HSE06 predicts that interstitial As in rhombohedral LaAlO3 (R-3c) (in the lowest form on its migration path) (remark: rough, as the host's stress is far from linear; not checked against measurements) has a min eig(P$_{ij}$), elastic dipole tensor, q = +3, E$_{F}$ − E$_{VBM}$ = 0 (positive for expansion) of 22.6 eV, an intermediate principal value of the elastic dipole tensor (positive = expansive) for charge state +3, Fermi level at the VBM of 24.6 eV and a largest eigenvalue of the defect force-dipole tensor at charge +3, with the Fermi level at the valence band edge (positive when the defect expands the lattice) of 50.1 eV.